Simulation summary

Neutral Vac(Co) (14-fold site) in Ti2Co4Al3 (P-3m1, no. 164) (36-atom cell) was studied in PBEsol+DMFT, where its largest screened d-shell local moment in the paramagnetic phase equals 0.375 μB and its largest instantaneous d-shell magnetic moment equals 1.601 μB.

Mn(Ge) in D03 Fe3Ge (1 in 8) was studied in PBEsol+DMFT, where its largest screened d-shell local moment in the paramagnetic phase equals 3.087 μB and its largest instantaneous d-shell magnetic moment equals 3.361 μB.

Within PBEsol+DMFT, the (1 0 0) surface plane of CrFeCo2 (I-4m2, no. 119) (5.2 Å film) is found to have a largest screened d-shell local moment in the paramagnetic phase of 3.389 μB and a largest instantaneous d-shell magnetic moment of 3.704 μB.

Within PBEsol+DMFT, Heusler TiFe2Sn (Fm-3m) is found to have a largest screened d-shell local moment in the paramagnetic phase of 0.107 μB, a largest instantaneous d-shell magnetic moment of 1.675 μB and a ratio of the quasiparticle effective mass to the band mass of 1.504.

SrRuCoAs2 (I-4m2, no. 119) was studied in PBEsol+DMFT, where its largest screened d-shell local moment in the paramagnetic phase equals 0.084 μB and its largest instantaneous d-shell magnetic moment equals 1.466 μB.

FePt3 (P4/mmm, no. 123) was studied in PBEsol+DMFT, where its largest screened d-shell local moment in the paramagnetic phase equals 2.875 μB and its largest instantaneous d-shell magnetic moment equals 3.022 μB.

Pt(Fe) in CsCl-type iron monoaluminide (25% Pt) was studied in PBEsol+DMFT (remark: doubtful: the result may owe much to the strain of another method's geometry), where its largest screened d-shell local moment in the paramagnetic phase equals 0.695 μB and its largest instantaneous d-shell magnetic moment equals 1.789 μB.

Within PBEsol+DMFT, CuPdAu10 (C2/m) is found to have a largest screened d-shell local moment in the paramagnetic phase of 0.014 μB, a largest instantaneous d-shell magnetic moment of 0.614 μB and a ratio of the quasiparticle effective mass to the band mass of 1.005.